Computed values

Within r2SCANh, Cu16Sb2Si7Se23 (P1) is found to have a calculated band gap of 1.07 eV.

lanthanum monosilicide (Cmcm) was studied in r²SCAN (remark: the magnetic order is undecided), where its net spin moment equals 0.07 μB/atom.

Within r²SCAN, a (110)-oriented surface of Re5W3Zr4 (Pm) is found to have a surface energy of 3.09 J/m^2.

Sn4Cd4AgRh4Li3 (P-43m) was studied in HSE06, where its calculated band gap equals 0.00 eV.

Within RPBE, a (001)-oriented surface of Pd2Mo (P2/m) is found to have a DFT (RPBE) adsorption energy for H* of -0.26 eV, an OH adsorption energy (RPBE) of 1.01 eV and a RPBE adsorption energy of H relative to that of OH of -1.27 eV.

cadmium orthotellurate (R-3) was studied in r²SCAN, where its net spin moment equals 0.00 μB/atom.

Within the study of adsorption in HSE06 (starting from r2SCAN+rVV10's structures), a (001)-oriented surface of CoSbSe (Pbca) (slab: large) is found to have a CO adsorption energy (HSE06) of -1.53 eV.

The (20-21) surface of Ba2Cu3Si (P6/mmm) was studied in r²SCAN, where its surface energy equals 0.58 J/m^2.

chopinite magnesium phosphate was studied in HSE06, where its calculated band gap equals 7.30 eV.

Within r2SCAN+rVV10, In5Ni3Cs2 (R-3m) is found to have a ΔHf of -0.21 eV atom⁻¹.

A (01-18)-oriented surface of Ga4Ni3 (R-3m) (no spin) was studied in r²SCAN, where its surface energy equals 1.24 J/m^2.

ScCsTe2 (I4/mcm) was studied in r2SCAN+rVV10, where its crystallographic density Dx equals 4.53 g/cm^3, its energy relative to competing phases equals 117 meV/atom and its E_coh equals 3.87 eV atom⁻¹.